| Formula | Case | Method | Remark | Result |
|---|---|---|---|---|
| a-Si3N4 with an areal density of 4.3 per nm² for NH2 and 4.3 per nm² for NH | reaction N-H* + HfCl4 → N-HfCl3* + HCl at a full inhibitor layer of phenol (bound by phenol → C6H5O* + H*; 1.7 per nm²), less one molecule per cell,, 1.16 nm² cell, gas at 10 Pa | transition-state theory on optB88-vdW//r²SCAN+rVV10 | not checked against measurements; its edge-sharing tetrahedra may be unusually reactive; one patch of a glass that a learned potential made; the slab has a lower form; with estimated vibrations | Arrhenius activation energy of the reaction from the adsorbed state (250 °C) 0.35 eV; log10 of the rate constant of the reaction from the adsorbed state in s⁻¹ (250 °C) 9.8; log10 of the reaction probability per collision (250 °C) 0.0 |
| Co(0001) (clean surface) | reaction Ru(EtCp)(dmpd) → C14H19Ru* + H* (by C-H scission; Ru(EtCp)(dmpd) = (2,4-dimethylpentadienyl)(ethylcyclopentadienyl)ruthenium), 0.84 nm² cell, gas at 10 Pa | transition-state theory on r²SCAN+rVV10 | this method missed its lab check on sticking probabilities; a lower, reacted state exists; crowded by its periodic images; the saddle may be that of another motion | Arrhenius activation energy of the reaction from the adsorbed state (250 °C) 0.52 eV; log10 of the prefactor of the reaction from the adsorbed state in s⁻¹ (250 °C) 12.9; log10 of the rate constant of the reaction from the adsorbed state in s⁻¹ (250 °C) 7.9; log10 of the reverse rate constant in s⁻¹ (250 °C) -1.9; log10 of the reaction probability per collision (250 °C) 0.0 |
| amorphous WO3 with 4.1 OH/nm² (model of the native oxide on W) | reaction C4H10O3P* + H2O → BuPO3H2 + OH* at a full inhibitor layer of butylphosphonic acid (bound by BuPO3H2 + OH* → PC4H10O3* + H2O; 1.4 per nm²), 1.46 nm² cell, gas at 10 Pa | transition-state theory on ωB97M-V//r²SCAN+rVV10 | r2SCAN+rVV10 missed its lab check on layers' densities and losses; an approximate top, which may be no true saddle; an unconfirmed saddle; one patch of a glass that a learned potential made; with estimated vibrations | Arrhenius activation energy of the reaction from the adsorbed state (250 °C) 2.09 eV; log10 of the rate constant of the reaction from the adsorbed state in s⁻¹ (250 °C) -4.9; log10 of the reverse rate constant in s⁻¹ (250 °C) -0.7; log10 of the reaction probability per collision (250 °C) -16.8 |
| W(110) (clean surface) | reaction Y(MeCp)3 → C18H20Y* + H* (by C-H scission; Y(MeCp)3 = tris(methylcyclopentadienyl)yttrium) at a full inhibitor layer of aniline (bound by aniline → C6H6N* + ½ H2; 2.7 per nm²), 1.48 nm² cell, gas at 10 Pa | transition-state theory on r²SCAN+rVV10 | not checked against measurements; the inhibitors move aside, over an unknown barrier; with estimated vibrations | Arrhenius activation energy of the reaction from the adsorbed state (250 °C) 0.94 eV; log10 of the prefactor of the reaction from the adsorbed state in s⁻¹ (250 °C) 11.4; log10 of the rate constant of the reaction from the adsorbed state in s⁻¹ (250 °C) 2.4; log10 of the reverse rate constant in s⁻¹ (250 °C) 6.4; log10 of the reaction probability per collision (250 °C) -6.4 |
| clean c-TaN(100), distorted | reaction EtOH → OEt* + H* (by O-H scission, on the surface's metal atoms; EtOH = ethanol), 1.54 nm² cell, gas at 10 Pa | transition-state theory on optB88-vdW//r²SCAN+rVV10 | r2SCAN+rVV10 missed its lab check on sticking probabilities; a structure isn't fully relaxed; its electronic state is in doubt; the ideal slab's distortion is peculiar to this cell | Arrhenius activation energy of the reaction from the adsorbed state (250 °C) 0.56 eV; log10 of the rate constant of the reaction from the adsorbed state in s⁻¹ (250 °C) 7.5; log10 of the reverse rate constant in s⁻¹ (250 °C) -5.2; log10 of the reaction probability per collision (250 °C) 0.0 |
| clean TiN(100) | reaction [C8H17O3P]H* + MoO2Cl2 → [C8H17O3P]MoOCl2(OH)* at a full inhibitor layer of octylphosphonic acid (bound by OctPO3H2 → PC8H18O3* + ½ H2; 5.0 per nm²), 1.78 nm² cell, gas at 10 Pa | transition-state theory on rev-vdW-DF2//r²SCAN+rVV10 | not checked against measurements; from a constrained structure, not a true saddle; the top may be a constrained point on the way into the layer; the top may be too high; with estimated vibrations | Arrhenius activation energy of the reaction from the adsorbed state (400 °C) 0.62 eV; log10 of the rate constant of the reaction from the adsorbed state in s⁻¹ (400 °C) 7.3; log10 of the reverse rate constant in s⁻¹ (400 °C) 3.0; log10 of the forward rate per site in s⁻¹, ignoring the reverse reaction (400 °C) -3.7 |
| a-HfO2 with a surface OH coverage of 6.7 per nm² | reaction [C4H9S]* + HfCp(OMe)3 → OMe* + [C4H9S]Hf(C5H5)(OMe)2 (HfCp(OMe)3 = (cyclopentadienyl)trimethoxohafnium) at a full inhibitor layer of butanethiol (bound by BuSH + OH* → C4H9S* + H2O; 3.3 per nm²), 1.19 nm² cell, gas at 10 Pa | transition-state theory on optB88-vdW//r²SCAN+rVV10 | not checked against measurements; from a constrained structure, not a true saddle; one patch of a glass that a learned potential made; with estimated vibrations | Arrhenius activation energy of the reaction from the adsorbed state (250 °C) 0.35 eV; log10 of the rate constant of the reaction from the adsorbed state in s⁻¹ (250 °C) 3.9; log10 of the reaction probability per collision (250 °C) -6.3 |
| hydroxylated monoclinic ZrO2(-111), with 4.5 bridging OH per nm², carrying the product of O-H* + MoCp2H2 → O-MoH2(C5H5)* + CpH | reaction MoH2(C5H5)* + H2 → MoH3* + CpH, 1.33 nm² cell, gas at 10 Pa | transition-state theory on ωB97M-V//r²SCAN+rVV10 | not checked against measurements; the saddle covers only part of the step | Arrhenius activation energy of the reaction from the adsorbed state (250 °C) 0.79 eV; log10 of the rate constant of the reaction from the adsorbed state in s⁻¹ (250 °C) 2.8; log10 of the reverse rate constant in s⁻¹ (250 °C) 10.3; log10 of the reaction probability per collision (250 °C) -13.6 |
| bare Mo(110) | reaction Mo(CO)6 → Mo(CO)5* + CO* at a full inhibitor layer of (dimethylamino)trimethylsilane (bound by SiMe3(NMe2) → SiC5H14N* + ½ H2; 2.0 per nm²), 1.54 nm² cell, gas at 10 Pa | transition-state theory on rev-vdW-DF2//r²SCAN+rVV10 | not checked against measurements; from a constrained structure, not a true saddle; its electronic state is in doubt; the inhibitors move aside, over an unknown barrier; the rate leaves out the wait in a deeper state, so may be far too fast; the top may be a constrained point on the way into the layer; with estimated vibrations | Arrhenius activation energy of the reaction from the adsorbed state (250 °C) 0.67 eV; log10 of the rate constant of the reaction from the adsorbed state in s⁻¹ (250 °C) 2.9 |
| bare Cu(111) | reaction [C6H6N]* + HfCp2Me2 → Me* + [C6H6N]Hf(C5H5)2Me (HfCp2Me2 = bis(cyclopentadienyl)dimethylhafnium) at a full inhibitor layer of aniline (bound by aniline → C6H6N* + ½ H2; 5.4 per nm²), 1.48 nm² cell, gas at 10 Pa | transition-state theory on optB88-vdW//r²SCAN+rVV10 | not checked against measurements; a higher saddle may lie on the way; a surface atom is drawn up, over an unknown barrier; an inhibitor lifts off the surface, over an unknown barrier; from a constrained structure, not a true saddle; includes a rearrangement of the surface; the top may be a constrained point on the way into the layer; with estimated vibrations | Arrhenius activation energy of the reaction from the adsorbed state (250 °C) 1.49 eV; log10 of the rate constant of the reaction from the adsorbed state in s⁻¹ (250 °C) -2.4; log10 of the reverse rate constant in s⁻¹ (250 °C) 1.0; log10 of the reaction probability per collision (250 °C) -15.0 |
| a-SiO2 with a surface OH coverage of 4.1 per nm² | reaction [C6H5O3P]H* + MoO2Cl2 → [C6H5O3P]MoO2Cl* + HCl at a full inhibitor layer of phenylphosphonic acid (bound by PhPO3H2 + OH* → PC6H6O3* + H2O; 3.4 per nm²), 1.45 nm² cell, gas at 10 Pa | transition-state theory on optB88-vdW//r²SCAN+rVV10 | not checked against measurements; one patch of a glass that a learned potential made; the slab has a lower form; with estimated vibrations | Arrhenius activation energy of the reaction from the adsorbed state (400 °C) 1.16 eV; log10 of the rate constant of the reaction from the adsorbed state in s⁻¹ (400 °C) 4.5; log10 of the reaction probability per collision (400 °C) -5.4 |
| Ru(10-10) (clean surface) | reaction Hf(NMe2)4 → C8H23HfN4* + H* (by C-H scission; Hf(NMe2)4 = tetrakis(dimethylamido)hafnium) at a full inhibitor layer of (dimethylamino)trimethylsilane (bound by SiMe3(NMe2) → SiC5H14N* + ½ H2; 2.2 per nm²), less one molecule per cell,, 0.92 nm² cell, gas at 10 Pa | transition-state theory on r²SCAN+rVV10 | not checked against measurements; crowded by its periodic images; its electronic state is in doubt; r2SCAN+rVV10's magnetism here may be an artefact; with estimated vibrations | Arrhenius activation energy of the reaction from the adsorbed state (250 °C) 0.29 eV; log10 of the prefactor of the reaction from the adsorbed state in s⁻¹ (250 °C) 8.4; log10 of the rate constant of the reaction from the adsorbed state in s⁻¹ (250 °C) 5.6 |